Simulation summary

Mg5Se3 (space group P3, #143) by r²SCAN+rVV10 -> net magnetic moment μ 0.0 μB per atom
HfSi6 (space group Cmmm, #65) by r2SCAN -> net magnetic moment μ 0.0 μB per atom
SnPO3Cl3 (space group C2/m, #12) by r2SCAN -> net magnetic moment μ 0.0 μB per atom
LiGa6As9 (space group F-43m, #216) by r2SCAN -> net magnetic moment μ 0.0 μB per atom
CaZnHf2N4 (space group Cm, #8) by r2SCAN -> net magnetic moment μ 0.0 μB per atom
CoSnSi2 (space group P21/m, #11) by r2SCAN -> net magnetic moment μ 0.0 μB per atom
Mg2MnAl2V3O2(PO4)4(OH)F (space group Pm) by r²SCAN+U (remark: the magnetic order is undecided) -> net magnetic moment μ 0.0 μB per atom
CoSc2ZrO6 (space group P1, #1) by r²SCAN+U (remark: the magnetic order is undecided) -> net magnetic moment μ 0.1 μB per atom